Calculated properties

adsorbate-free Co(0001) surface, ordered monolayer of the thiol C2H6S (R-SH → RS* + ½ H2, R = ethyl), 4.76 molecules/nm², 1 per cell
functional: rev-vdW-DF2
remark: not checked against measurements; uncertain by about 0.2 μB
adsorbate-induced shift in the spin moment of the FM slab: -0.6 μB per molecule